Calculated properties

When Fe2O(NO3)4 (100) (C2) is calculated with r2SCAN+U+rVV10, the surface energy is 0.3 J m-2.
When AgZn2AlSe4 (I-42m) is calculated with DFT (r2SCAN), the V/N is 24 Å³ per atom.
We ran r2SCAN+rVV10 on NiAuZn (P4mm) and found that its shear modulus is 39 GPa and its elastic modulus (E) is 108 GPa.
When BaCa2N2 (0001) (P-3m1) is calculated with DFT (r2SCAN), the surface energy is 0.6 J m-2.
When the (001) surface of Ag2ScAlHf2Se8 (P2221) is calculated with DFT (r2SCAN), the E_vac − E_VBM is 5.9 eV.
When RbKAgSeCl (Cmc21) is calculated with HSE06 with spin-orbit coupling, the HSE06 spin splitting at the conduction band minimum is 0.000 meV, the linear-in-k spin-splitting parameter of the conduction band edge from HSE06 is 0.01 eV Å, the proportion of Rashba-type spin texture at the CB edge calculated with HSE06 is 0.00 %, the valley splitting at the valence band maximum (HSE06) is 0.000 meV and the difference between the minimum direct gap and the fundamental gap (HSE06+SOC) is 0.01 eV.
We ran DFT (r2SCAN) on CsCa3O (P4mm) and found that its formation energy per atom is -1.2 eV per atom.
When K2LiYH6 (Fm-3m) is calculated with DFT (r2SCAN), the bulk modulus B is 22 GPa.
We ran DFT (r2SCAN) on TiVC2 (P4/nmm) and found that its net magnetic moment μ is 0.0 μ_B/atom.
When the (10-10) surface of BePo (P63mc) is calculated with r2SCAN+rVV10, the electron affinity (semilocal DFT) is 2.73 eV and the ionisation potential from a semi-local functional is 4.79 eV.
We ran DFT (r2SCAN) on GeTa2O6 (Cc) and found that its shear modulus is 72 GPa and its elastic modulus (E) is 182 GPa.
When Li2MgSiTe4 (Pc) is calculated with DFT (r2SCAN), the theoretical energy band gap is 2.1 eV.
We ran hybrid DFT (HSE06) on LiY7Ni7TiF40 (P1) and found that its formation energy per atom is -3.5 eV per atom.
When Zn4B6O13 (I-43m) is calculated with HSE06 with spin-orbit coupling where it matters, over all directions, the electron effective mass is 0.67 mₑ.
When CuMnTeO6 (C2) is calculated with r2SCAN+U, the bulk modulus B is 130 GPa.
We ran DFT (r2SCAN) on Sr9Ho2Bi2Se9 (C2/m) and found that its V/N is 31 Å³ per atom.
We ran DFT-PBEsol on Zn47Cr15Zr2N64 (Cm) (compare: mixture) and found that its V0 (PBEsol) is 11.31 Å³ per atom and its energy of formation ΔEf (GGA-PBEsol) is -0.256 eV per atom.
When Si7N8 (Imm2) is calculated with hybrid DFT (HSE06), the theoretical energy band gap is 2.9 eV.
When the (110) surface of Ti2Co (I4/mmm) is calculated with DFT (r2SCAN), the surface energy is 2.1 J m-2.
When Al4Si13C15PN3 (P3) is calculated with DFT (r2SCAN), the V/N is 10 Å³ per atom.
When Ta2Ga3Ge (113) (Amm2) is calculated with DFT (r2SCAN), the surface energy is 1.6 J m-2.
We ran DFT (r2SCAN) on RaAcS2 (100) (Fd-3m) and found that its surface energy is 0.5 J m-2.
We ran r2SCAN+U+rVV10 on Zn2In2Se5 (P3m1) and found that its V/N is 25 Å³ per atom.
When NiTi7O16 (P21/m) is calculated with r2SCAN+U, the net magnetic moment μ is 0.0 μ_B/atom.
We ran DFT (r2SCAN) on CaSc3Rh8Ga4 (Pm-3m) and found that its formation energy per atom is -0.9 eV per atom.
We ran r2SCAN+rVV10 on Ti2Sn3TaSe3S3 (P63) and found that its formation energy per atom is -0.9 eV per atom.
When LiAlGe2P4 (I-4) is calculated with DFT (r2SCAN), the density is 3.12 g cm⁻³, the formation energy ΔEcp relative to the most competing phases is 18 meV/atom and the cohesive energy of the solid is 3.67 eV per atom.
We ran DFT-PBEsol on Ca8GaGe3 (Pm-3m) and found that its shear modulus is 16 GPa and its elastic modulus (E) is 43 GPa.
When Mg3Cu2 (P4132) is calculated with DFT (LDA), the net magnetic moment μ is 0.0 μ_B/atom.
When AlGeAsO6 (Pmn21) is calculated with G0W0 from r2SCAN, the theoretical G0W0 band gap is 4.18 eV.
We ran DFT (r2SCAN) on NiCo4Te10 (C2/m) and found that its formation energy ΔEcp relative to the most competing phases is 36 meV/atom and its N(EF) is 0.46 per eV per atom.
We ran r2SCAN+rVV10 on Mg8Hg6AlRuTe16 (Cm) and found that its net magnetic moment μ is 0.0 μ_B/atom.